At the G0W0 from r2SCAN, with spin-orbit coupling where it matters, averaged at 300 K, over all directions level, Ga2 Mg1 N4 Sn1 (I-42m, tetragonal) shows an average hole effective mass (G0W0) of 1.063 m₀.

According to G0W0 from r2SCAN, with spin-orbit coupling where it matters, averaged at 300 K, over all directions, scheelite HfGeO<sub>4</sub> has an average hole effective mass (G0W0) of 3.42 m₀.

At the G0W0 from r2SCAN, with spin-orbit coupling where it matters, averaged at 300 K, over all directions level, zinc-blende Ge<sub>0.5</sub>Si<sub>0.5</sub> (F-43m, cubic) shows an average hole effective mass (G0W0) of 0.323 m₀.

According to G0W0 from r2SCAN, with spin-orbit coupling where it matters, averaged at 300 K, over all directions, O8 Sn1 Zr3 (P1, triclinic) (start: r²SCAN, carriers: holes) has an average hole effective mass (G0W0) of 3.13 m₀.